Calculated properties

When tetragonal Bi<sub>2</sub>Rh<sub>2</sub>La (P4/nmm) is calculated with DFT-r2SCAN, the magnetic moment is 0.10 Bohr magnetons per atom.

We ran DFT-r2SCAN on monoclinic GdPb<sub>2</sub>SbO<sub>6</sub> (C2/m) and found that its magnetic moment is 0.70 Bohr magnetons per atom.